Calculated properties

| Formula | Symmetry | Method | Mixing enthalpy with respect to P-4m2 In2PSb and P-4m2 Al2PSb [meV/atom] |
|---|---|---|---|
| AlInPSb | Pmm2 | PET-MAD-S 1.6 (machine-learned potential) | 13.22 |